Simulation summary

With HSE, we obtain for Al3 Li1 Mg1 O24 Si9 (R3) a calculated band gap of 6.1 eV. Calculations on O15 Sn3 Ta5 (Cm) with r²SCAN yield a calculated band gap of 0.0 eV. Calculations on TiNiSi-type NbOsSi with r²SCAN yield a calculated band gap of 0.0 eV. Calculations on Pd7 Se4 (P2_12_12) with HSE yield a calculated band gap of 0.0 eV. With r²SCAN, we obtain for Ta (Pm-3n) a calculated band gap of 0.0 eV. In experiments on Ta (phase not stated), the band gap is 0 eV (a metal, no gap). Calculations on In1 Mg1 Sb1 Te1 (I2_12_12_1) with HSE yield a calculated band gap of 1.6 eV. With r2SCAN+rVV10, we obtain for Cr5 Sc1 Te9 (P-3) a calculated band gap of 0.0 eV. Calculations on ordered Ru4Al2Ge1.5Si1.5 (P4mm) with r²SCAN yield a calculated band gap of 0.0 eV.